Calculations on KFeZr2Se5 (space group P21/m) with r²SCAN yield a theoretical E_gap of 0.2 eV.